Compound	Symmetry	Case	Method	Result
AlAs$_{6}$In$_{5}$	Pm	-	HSE06	calculated maximum gap around the Fermi energy 0.719 eV; calculated energy gap between occupied and unoccupied states 0.719 eV
Br$_{16}$Ca$_{3}$Ge$_{3}$Na$_{6}$Se$_{2}$	P1	dopants on nearby sites	HSE06	calculated maximum gap around the Fermi energy 2.903 eV; calculated energy gap between occupied and unoccupied states 2.903 eV; pair association energy (negative favors association) -1.329 eV